Task: estimate the DFT (r2SCAN) result for CsNaSn2O3 (R32, No. 155).
Answer: heat of formation -1.6 eV per atom

Q: What does r²SCAN+rVV10 give for B2TeO6 (P-1, No. 2)?
A: The heat of formation is -1.8 eV per atom.

Task: estimate the DFT (r2SCAN) result for BeZnGa2As2Te2 (P2, No. 3).
Answer: heat of formation -0.4 eV per atom

Q: What does DFT (r2SCAN) give for Y4Pt9Al27 (C2/m, No. 12)?
A: The heat of formation is -0.9 eV per atom.

Q: What does DFT (r2SCAN) give for La9O9(O3)(O2)4 (Cm, No. 8)?
A: The heat of formation is -2.9 eV per atom.

Q: What does r²SCAN+rVV10 give for Ca3VAs3 (Pnma, No. 62)?
A: The heat of formation is -1.2 eV per atom.

Q: What does PBE0 give for NaLiCa2Lu2Si2O8F4 (I41/acd, No. 142)?
A: The heat of formation is -3.4 eV per atom.

Task: estimate the DFT (r2SCAN) result for TiW2Au (P4/nmm, No. 129).
Answer: heat of formation -0.2 eV per atom